Calculated properties

Ti$_{4}$HfC$_{2}$N$_{3}$ (space group C2/m) / PET-OMAD-S (machine-learned potential) / lowest zone-center optical phonon frequency (negative if imaginary): 190.8 cm^-1
CrMo$_{2}$W (space group P4mm), Re$_\text{W}$, 1/8 substitution / WC / N(E) within ~0.4 eV of E$_{F}$: 0.724 states/eV per atom
Ga$_{10}$PdSr$_{2}$ (space group I4/mmm) / r²SCAN+rVV10 (remark: doubtful) / N(E) within ~0.4 eV of E$_{F}$: 0.250 states/eV per atom
ZrHf$_{2}$S$_{3}$Se$_{3}$ (space group P31m), 2D slab, 2L / HSEsol+SOC / theoretical smallest direct gap: 2.015 eV / hole eff. mass (directional harmonic avg.): 0.202 m₀
NaGaTe2 (space group I-42d), Te-site Bi, 1 in every 16 substituted / r2SCAN / substitutional energy: 1.79 eV
ordered Ga$_{0.4}$Al$_{0.6}$P$_{0.2}$Sb$_{0.4}$As$_{0.4}$ (space group C2) / PBEsol (remark: doubtful: it relaxed to a cell whose proportions differ from the given one's by over 8%) / ΔE$_{f}$: -0.26 eV atom⁻¹
Ba3SrZr2S4Te4 (space group Amm2) / r2SCAN / ΔE$_{f}$: -2.00 eV atom⁻¹
Ga8Te3Se5 (space group Cm) / r²SCAN+rVV10 / average volume per atom: 26.7 A^3/atom
TlLi$_{2}$AsSe$_{4}$ (space group I$\bar{4}$2m) / SevenNet-0 (machine-learned potential) (remark: doubtful: it relaxed to a cell whose proportions differ from the given one's by over 8%) / average volume per atom: 25.8 A^3/atom
AuBi2Sb (space group R-3m) / r²SCAN+SOC / N(E) within ~0.2 eV of E$_{F}$: 0.465 states/eV per atom / avg. Fermi velocity v$_{F}$: 10.08 10⁵ m/s
Na$_{2}$HOBr (space group P2$_{1}$/m), neutral Li$_\text{i}$, 30-atom supercell, elemental reference states / PET-OMat-S+D3(BJ) (machine-learned potential) / defect formation enthalpy ΔH$_{f}$: 0.05 eV
(10$\bar{1}$0)-oriented Pd$_{3}$Ti$_{3}$Ge$_{2}$Si surface (space group P$\bar{6}$2m), slab thickness = 11.3 Å / HSEsol / vacuum work function: 3.71 eV
(100)-oriented Cr$_{2}$Zr$_{3}$N$_{5}$ surface (space group C2/m), slab thickness = 13.1 Å / PBEsol / magnetization M: 0.52 μ_B/atom
NaBa3N (space group P63/mmc) / r2SCAN (remark: doubtful) / ΔE$_{f}$: -0.41 eV atom⁻¹
LiSrBi (space group Pnma), neutral Bi interstitial, 24-atom cell, from the pure elements / PBEsol / defect formation enthalpy ΔH$_{f}$: 2.40 eV
Au$_{2}$SbF$_{8}$ (space group C2/m), 2D slab, 2L / rev-vdW-DF2 (remark: doubtful) / vacuum work function: 8.14 eV
Sn$_{2}$AuNi$_{2}$ (space group P3m1), neutral V$_\text{Au}$, 30-atom supercell, elemental reference states / HSE06 (remark: doubtful: it includes the strain energy of another functional's geometry) / defect formation enthalpy ΔH$_{f}$: 1.05 eV
MgGaAs (space group C2), (001) surface, 15.0 Å film / HISS+SOC (remark: doubtful: the cell's symmetry or starting geometry may have kept it from a lower structure) / N(E) within ~0.2 eV of E$_{F}$: 0.033 states/eV per atom
VIr3 (space group P63/mmc), (0001) surface, 4.3 Å film / BLYP (remark: doubtful: it includes the strain energy of another functional's geometry) / surface energy γ: 2.01 J/m2
In$_{2}$Cs$_{2}$As$_{2}$O (space group C2/m) / MACE-MPA-0 (machine-learned potential) / lowest zone-center optical phonon frequency (negative if imaginary): 45.70 cm^-1
ordered GaSe$_{0.375}$S$_{0.625}$ (space group P1), Cl$_\text{Se}$ (site 1 of 3), 1/6 substitution / MS0 (remark: doubtful: the moment doesn't fit the electron count, so bands are partly filled on this k-mesh) / total magnetization of the cell: 0.779 Bohr magnetons / maximum spin magnetic moment on a single atom: 0.089 Bohr magnetons
CdZn2Se3 (space group I-4m2) / MN15 / theoretical largest gap near E$_{F}$: 3.091 eV / theoretical energy separation between the highest filled and lowest empty states: 3.091 eV
HfTiNiSi2 (space group I-4m2) / PBEsol / ΔE$_{f}$: -0.58 eV atom⁻¹
MnAsS$_{4}$ (space group C2/m), 2D slab, 1L / HSE06 / N(E) within ~0.2 eV of E$_{F}$: 0.143 states/eV per atom / spin polarization near the Fermi level: -9.38 % / maximum spin magnetic moment on a single atom: 3.151 Bohr magnetons